r2SCAN+rVV10 run on yttrium- and gadolinium-doped Pca2_1 HfO2 with the two dopants on 3.12% and 3.12% of the cation sites respectively and 1.56% of the O sites vacant for charge compensation, stress-free, one quasi-random Hf30YGdO63 cell, uniform polarization reversal with the polar and spacer layers swapping roles (remark: not checked against measurements) finished: energy difference between the reversed and initial states at fixed dopant positions = 16.9 meV per formula unit, ferroelectric polarization Ps along c, half of the total reversal 2P_s = 49.0 μC/cm²
PBE0-D3(BJ) run on the gas-phase reaction SiCl3(NEt2) → SiCl3 + NEt2 finished: length of the Si-N bond to the dissociating ligand before dissociation = 1.681 Å, total Wiberg-Mayer bond order to the leaving ligand = 0.90, relaxed force constant of the bond that breaks = 488 N/m, q_Bader(LG), reactant (LG = leaving group) = -0.73 e, vertical electronic dissociation energy (unrelaxed fragments) = 417 kJ/mol
r2SCAN run on H at an interstitial site in amorphous In-Zn oxide (In:Zn = 2:1 at. ratio), 168-atom sample no. 8 (remark: a learned potential made the glass; not checked against measurements) finished: mean relative energy of all O-site configurations vs. the lowest-energy structure found, charge +1 = 0.90 eV, std. dev. of E over all O sites, charge state +1 = 0.42 eV
rev-vdW-DF2//r2SCAN+rVV10 run on BuOH adsorbed on 4H-SiC(0001), with one OH on each top Si atom, coverage 1.02 per nm², intact (remark: not checked against measurements; an idealized termination) finished: ΔE_ads (negative means binding) = -0.62 eV